Task: estimate the r²SCAN result for the (0001) surface of Li2In3Sn3 (R-3m).
Answer: surface energy 0.32 J/m²

Task: estimate the linear response in r²SCAN result for PdBe2 (Fd-3m) (spin-orbit: if heavy).
Answer: electron-phonon coupling λ in r2SCAN, with any correction for spin-orbit coupling 0.65

Q: What does r²SCAN give for Na4F (R-3m)?
A: The volume is 25.9 Å³ per atom.

Task: estimate the HSE06, with r²SCAN's spin-orbit correction result for Sc4In2O9 (P-3c1) (wavelength: 213, thickness: 1200, diameter: 40, bias: 3, gap: HSE06, bands: semilocal).
Answer: theoretical band gap in the photodiode 4.99 eV

Task: estimate the r²SCAN+U result for Mg2Ni3O8 (R-3m) (temperature: 300).
Answer: lattice thermal conductivity in its best direction at 300 K by the Boltzmann equation in r2SCAN+U 44.27 W/(m K), mean lattice thermal conductivity with one isotope of each element at 300 K by the Boltzmann equation in r2SCAN+U 34.88 W/(m K), share of the heat-carrying phonons' scattering that is by four-phonon collisions at 300 K by the Boltzmann equation in r2SCAN+U 3.1 %, free path beyond which half of the heat is carried at 300 K by the Boltzmann equation in r2SCAN+U 84.4 nm, lattice thermal conductivity along a at 300 K by the Boltzmann equation in r2SCAN+U 44.27 W/(m K) and lattice thermal conductivity along b at 300 K by the Boltzmann equation in r2SCAN+U 44.27 W/(m K)

Q: What does a thermal average over PBEsol's bands (fitted to HSE06's, with spin-orbit coupling) give for molybdenite (MoS2) (P63/mmc) (carriers: electrons)?
A: The electrons' conductivity mass on HSE06's bands is 0.688 mₑ.

Task: estimate the HSE06+D3 result for GaOCl (Pca21).
Answer: formation energy -1.70 eV per atom

Task: estimate the r²SCAN result for Li4Al20O31 (R3).
Answer: bulk modulus 206 GPa

Q: What does a learned potential, on a structure that the potential relaxed and DFT didn't give for YC (C2/m)?
A: The volume by a learned potential, on a structure that it relaxed and DFT didn't is 18.89 Å³ per atom, the formation energy by a learned potential, on a structure that it relaxed and DFT didn't is -0.363 eV per atom and the energy above rivals by a learned potential, on a structure that it relaxed and DFT didn't is 100 meV per atom.

Task: estimate the r²SCAN+U result for LiCuO2 (I4/m).
Answer: formation energy -1.18 eV per atom

Q: What does r²SCAN give for MnFe4Co5 (P4/m)?
A: The density is 8.29 g/cm³, the energy above competing phases is -1 meV/atom, the cohesive energy is 4.77 eV/atom and the states at Fermi level is 0.18 per eV per atom.

Task: estimate the PBE0 result for kyanite (Al2SiO5) (P-1).
Answer: net magnetic moment 0.00 μB per atom

Q: What does r²SCAN give for Ba6NiIn2 (P21/c)?
A: The volume is 46.5 Å³ per atom.

Q: What does r²SCAN+rVV10 give for LiBe2GaSe4 (Pc)?
A: The lattice thermal conductivity in its best direction at 300 K by the Boltzmann equation in r2SCAN is 15.51 W/(m K).

Q: What does r²SCAN give for a Ba3GaO5(100) slab (I4/mcm)?
A: The surface energy is 0.55 J/m².

Q: What does PBEsol+DMFT at 600 K give for 2H delafossite CuFeO2 (double counting: following, kelvin: 600)?
A: The magnetic ions' share of the states at the poorer edge of the gap by DMFT, taken as 0 if there is no gap or a wide band sets it is 8 %.

Task: estimate the r²SCAN result for CaNiO3 (Cmcm).
Answer: density 4.90 g/cm³, energy above competing phases 86 meV/atom and cohesive energy 4.89 eV/atom

Task: estimate the r²SCAN result for DyMg7 (Cmcm).
Answer: bulk modulus 41 GPa

Q: What does r²SCAN give for Li3Ag2Zn4 (P-3m1)?
A: The shear modulus is 21 GPa and the Young's modulus is 58 GPa.

Q: What does r²SCAN, for the best-conducting or the mean polarisation give for YSiF (P4/nmm) (remark: above a zero of ε1 at 4.22 eV that is too damped to count)?
A: The energy of the lowest plasmon for the best-conducting or the mean polarisation is 9.99 eV.

Q: What does r²SCAN give for the (110) surface of CdZnSbAs (P21/c) (remark: perhaps lowered by a distortion)?
A: The surface energy is 0.45 J/m².

Task: estimate the HSE06 result for Mg3H4O (R-3m).
Answer: theoretical least direct gap 5.40 eV

Q: What does r²SCAN give for Li4PdAu3 (Im-3m)?
A: The formation energy is -0.51 eV per atom.

Task: estimate the r²SCAN+rVV10 result for a TiTaS4(001) slab (P2/m).
Answer: work function 5.47 eV